Within PBE0-D3(BJ)/SMD//B3LYP-D4, Si-H bond breaking by aqueous OH⁻ etchant on silicon (Si(SiH3)2(OH)-H cluster model) (extra explicit waters: 3, etchant: 1 M, mechanism: associative) (remark: this method missed its lab check; the change with temperature is unreliable) is found to have a log10 of the Eyring rate per bond in s⁻¹ (80 °C, 1 mol/L of etchant) of 3.8.